EAM (force field) predicts that Co2PdFe4 (space group I4mm) (-0.8% isotropic strain within the (110) plane) has an average volume per atom of 11.8 Å³/atom.
GGA-PBEsol gives Sc2TaMn2 (space group Cmmm) an average volume per atom of 17.1 Å³/atom.